## GaCo₅C₂ (Immm), (001)-plane biaxial strain: +0.5%
HSE06 results
magnetization M: 0.24 μB per atom

## manganese tetraboride (Immm), parallel spin configuration
LDA results
magnetization M: 0.09 μB per atom

## La₂HoO₄Cl (P4/mmm)
r²SCAN results
magnetization M: 0.50 μB per atom

## ZnRhCa₂O₆ (C2/m), external pressure of 5 GPa
LDA results
magnetization M: 0.18 μB per atom

## CeScNi2Bi2 (P-4m2), on the lattice of LaCeNi2Bi2
PBEsol results
magnetization M: 0.15 μB per atom

## Ni₃Fe₂Ge (P3̄m1)
r²SCAN results
remark: doubtful: the cells may differ in a second way, such as a distortion that only some of them made, so their differences needn't come from the stated change
magnetization M: 1.20 μB per atom

## CrCu3Te4 (P-43m)
LDA results
magnetization M: 0.13 μB per atom

## MoNbBa₂O₆ (Fm3̄m), external pressure of 5 GPa
PBEsol results
remark: not the ground state
magnetization M: 0.03 μB per atom

## NiCu₅Co₄ (P2/m), +0.8% [100] uniaxial strain
PBEsol results
magnetization M: 0.70 μB per atom

## IrY₆O₁₂ (R3̄), +1.5% [0001] uniaxial strain
HSE06 results
magnetization M: 0.16 μB per atom

## Ta3Ir4Co (P4/mmm)
PBEsol results
magnetization M: 0.29 μB per atom

## HgZn₃MnZr (R3m)
HSE12s results
magnetization M: 0.47 μB per atom